Calculated properties

4H-SiC (space group P63mc), B on Si's site next to Mg on Si's site, on the quasi-cubic site of Si and the quasi-cubic site of Si, net spin 2 μB at charge +1 and 3 μB at charge 0 by DD-r²SCAN (remark: the spin is unsure) → configuration-coordinate difference ΔQ between the q = +1 and q = 0 equilibrium geometries 1.54 amu^½ Å, maximum atomic displacement between charge states +1 and 0 0.25 Å
ruthenium monosilicide (space group Pm-3m, #221), cobalt diffusing by the vacancy mechanism, occupying the Si lattice site, associated with a missing Si atom by PBEsol on r²SCAN geometries (remark: not checked against measurements; a structure wasn't relaxed in its final electronic state; may not be converged with the cell's size) → solute–vacancy binding energy (positive = attractive) 0.04 eV
zinc-blende indium phosphide (space group F-43m, #216), point defect In_P, charge -1, spin 1/2, about Cs symmetry, nucleus: P with 4 In at 2.56 to 2.57 Å, 4.26 Å from the atom with the most spin, mean of 2 alike by PBEsol on HSE06 geometries (remark: the isotropic part lacks core polarization; in a test radical the isotropic part was over 25% off the all-electron value) → ³¹P Fermi contact hyperfine constant 75.5 MHz, axial hyperfine parameter b of phosphorus-31 (with A∥ = a + 2b) 19.9 MHz
rutile germania, As_Ge–As_Ge, charge +1, spin 1/2, about C2v symmetry, nucleus: Ge with 6 O at 1.85 to 1.92 Å, 2.87 Å from the atom with the most spin by PBEsol on HSE06 geometries (remark: this charge is never the stable one) → ⁷³Ge NQCC (eQV_zz/h) 16.3 MHz, net unpaired spin inside the atomic Voronoi polyhedron 0.009 electrons
free-standing fluorite (Fm-3m) CeO2(111) slab with 6 cation layers, 1-by-2 cell, both faces clean by r²SCAN+rVV10 (remark: not checked against measurements) → cation layer 1–2 spacing (surface layer = 1, avg. of both sides) 3.111 Å, cation layer 2–3 spacing (surface layer = 1, avg. of both sides) 3.135 Å, cation layer 3–4 spacing (surface layer = 1, avg. of both sides) 3.133 Å
TiO2 in the rutile structure with Ti partially replaced by La and P (1 and 1, respectively, in 16 formula units), lowest-energy config. found, stress = 0, SG P1, ideal rutile axes, a ≤ b by DFT (PBEsol) (remark: not checked against measurements; the rutile cell is partly reconstructed; the rutile cell can't hold a distortion that may lower it; undoped rutile TiO2 comes out much too soft; includes local shifts around the defects) → mean Ti polar displacement ⟨u_a⟩ 0.064 Å, mean polar off-centring of titanium along the b axis 0.086 Å, mean Ti polar displacement ⟨u_c⟩ 0.084 Å
a single Pt adatom at an A step (with a square microfacet) of Ag(111) by DFT (PBEsol) (remark: the adatom is metastable, as it's lower once it enters or rearranges the surface) → adatom energy at the step bottom relative to the terrace -1.052 eV
β-Si3N4(0001) with respective NH2 and NH surface densities of 6.0 and 6.0 nm⁻², reaction N-Zr(NH2)(NMe2)2* + NH3 → N-Zr(NH2)2(NMe2)* + HNMe2 (co-reactant's ligand exchange; following N-H* + Zr(NMe2)4 → N-Zr(NMe2)3* + HNMe2 and then N-Zr(NMe2)3* + NH3 → N-Zr(NH2)(NMe2)2* + HNMe2; the grafted Zr is bonded to one NH and one NH2 of the surface), 1.50 nm² supercell by r²SCAN+rVV10 → product bond length r(Zr–N) for the newly formed bond 2.07 Å
BiSbTe3 (space group P2/m), W on Bi's site, an ordered alloy, with the pure elements as reservoirs by HSE06 hybrid DFT (remark: an unsure finite-size correction; a hybrid suits this metal reservoir poorly; not checked against measurements) → defect formation energy E^f for a mid-gap Fermi level 1.61 eV, most stable charge state with the Fermi level at midgap 0.00 e, defect formation energy ΔH_D,q (q = +2, E_F = E_V) 1.54 eV, defect formation energy ΔH_D,q (q = +1, E_F = E_V) 1.57 eV, defect formation energy ΔH_D,q (q = 0, E_F = E_V) 1.61 eV
reaction MoCp2Cl2(g) + 10/3 O3(g) → Mo(s) + Cl2(g) + 10 CO(g) + 5 H2(g) by r²SCAN+rVV10//rev-vdW-DF2 (remark: this method missed its lab check, putting depositions too far uphill) → electronic contribution to the reaction energy -10.39 eV, reaction free energy at 200 °C with each gas at 1 bar -20.08 eV, reaction free energy at 300 °C with each gas at 1 bar -21.81 eV, reaction free energy at 400 °C with each gas at 1 bar -23.54 eV
gaseous Se(tBu)2, name: bis(tert-butyl)selenium by ωB97M-V without VV10//ωB97X-D3(BJ) → magnitude of the dipole moment 1.42 D
Ru diffusion along the coincidence interface of Rh(111) with N-terminated TiN(111), matched at 16:13 surface cells, rotated by 13.9°, TiN strained by -0.4% and -0.4% by DFT (PBEsol) (remark: the same calculation in r2SCAN missed its lab check; an idealized interface) → E_m of the substitutional Ru–Rh vacancy pair along [-101] 1.76 eV, E_m of the substitutional Ru–Rh vacancy pair along [1-21] 1.76 eV